According to r2SCAN+rVV10, monolayer MoS2, after replacing 11.5 S per nm² by O (1.40 nm² cell) (remark: from a provisional projection) has an average O–Mo ICOHP of added O bonded to 3 Mo of -3.41 eV and a mean O-Mo bond order (ICOBI) for added O bonded to 3 Mo of 0.53.